[DFT-r2SCAN] rhombohedral BaTiO3: softest optical mode frequency at q = 0 (negative if unstable) = 170.4 cm-1, ⟨ε_∞⟩ = 5.252, isotropically averaged refractive index n(λ → ∞) = 2.292, birefringence (n_e − n_o) = -0.109; vs measured: BaTiO3 (P4mm): electronic permittivity = 5.76 (approximate, square of visible refractive index 2.4); BaTiO3 (perovskite): refractive index = 2.4 (single crystal, n0); BaTiO3 (phase not stated): size of the birefringence = 0.061 (single crystal, at 546 nm, melt-grown, ferroelectric phase)
[PET-OMat-S (machine-learned potential)] K3TaSeTe3 (space group #160): softest optical mode frequency at q = 0 (negative if unstable) = 42.13 cm-1
[SOGGA] Pb5CdSe3S3 (space group #123): softest optical mode frequency at q = 0 (negative if unstable) = 20.23 cm-1
[rVV10] C7H7IN2O (space group #2): softest optical mode frequency at q = 0 (negative if unstable) = 31.37 cm-1